Calculations on Hg3BeSe4 (space group I-42m, No. 121) with r2SCAN+rVV10 yield a bulk modulus of 59 GPa.

Calculations on Ba10Ca4MnMo5O30 (space group I4/m) with r2SCAN+U yield a formation energy of -2.9 eV atom⁻¹.

Calculations on Na3Pt4Ga7 (space group Immm, No. 71) with r2SCAN yield a formation energy of -0.5 eV atom⁻¹.

Calculations on a (1 1 1)-oriented surface of cuprite-type silver oxide with r2SCAN yield a specific surface energy of 0.5 J/m².